{"compound": "α-AlF3(01-12) at its sixfold site", "system": "reaction Al* + 3 F* + HNMe2(g) → Al vacancy + AlF2(NMe2)(g) + HF(g) at a top Al atom (originally bonded to 6 F), 1.92 nm² cell", "method": "HSE06-D3(BJ)//r²SCAN+rVV10", "remark": "r2SCAN+rVV10 missed its lab check on which materials etch", "overall energy of reaction per atom etched [eV]": 6.13}
{"compound": "(100) HfF4", "system": "reaction Hf* + 4 F* + 2 CH3CN(g) → Hf vacancy + HfF4(CH3CN)2(g) at a top Hf atom (originally bonded to 6 F), cell area 1.52 nm²", "method": "ωB97M-V//r²SCAN+rVV10", "remark": "not checked against measurements", "overall energy of reaction per atom etched [eV]": 2.33}